DFT results

MgAl₂Se₄ [I-42m]; GW (G0W0 from HSE06); calculated E_gap 3.94 eV
ZrPtZn2 [F-43m], (110) surface, 4.5 Å film; HSE06 hybrid DFT; calculated E_gap 0.00 eV
La₄Te₃S [R-3m], (11-20) slab, 8.7 Å thin film; r2SCAN+rVV10; calculated E_gap 0.00 eV
WMo₂S₅Te [Cm], two-dimensional structure, 3-layer stack; HSE12s; calculated E_gap 0.29 eV
BaH₄O₂Br₂ [C2/c]; HSE12s; calculated E_gap 5.77 eV
Ca₂Ir₂In, film, in (100) orientation,, about 10 Å thick, orientation given in the ordered crystal's axes, with barium in place of the outermost calcium; HSE06 hybrid DFT; calculated E_gap 0.00 eV
Sn₂SiTeSe₂S [Cm]; B3LYP; calculated E_gap 2.02 eV
Y₃Ir₂NiAl₃ [P-62m]; r2SCAN meta-GGA; calculated E_gap 0.00 eV
Ti₆Ni₂N [C2/m], (1 0 0) slab, 20.1 Å thin film; r2SCAN meta-GGA; calculated E_gap 0.00 eV
Y₂ZrP₃ [I4/mmm], (1 0 0) slab, 7.7 Å thin film; r2SCAN+SOC; calculated E_gap 0.00 eV
Rb₂MnHgCl₆ [R-3]; HSE06 hybrid DFT (remark: not the ground state); calculated E_gap 1.79 eV
Pt₃Cu [R-3m], (11-20) slab, 8.2 Å thin film; DFT (PBEsol); calculated E_gap 0.00 eV
Hf6GaBi2 [P-62m], (10-10) surface, 19.7 Å film; HSE06 hybrid DFT; calculated E_gap 0.00 eV
Ba2SrFeO6 [I4/m], (100) surface, 11.8 Å film; HSE06 hybrid DFT (remark: doubtful); calculated E_gap 0.30 eV
TaNb₂W₈ [C2/m], (1 1 0) slab, 9.3 Å thin film; SOGGA; calculated E_gap 0.00 eV
YCo₂Ge₂ [I4/mmm], (1 0 0) slab, 5.8 Å thin film; HSE06 hybrid DFT; calculated E_gap 0.00 eV